r2SCAN meta-GGA run on orthorhombic ordered MgTe0.5S0.5 in Pnma finished: net spin moment = 0.00 μB/atom
HSE06 hybrid DFT run on chalcopyrite CuInS2 in I-42d finished: net spin moment = 0.00 μB/atom